{"formula": "ferroelectric sodium nitrite", "case": "(100) face, 3.5 Å thick layer", "xc": "PBEsol", "ionization energy [eV]": 5.80}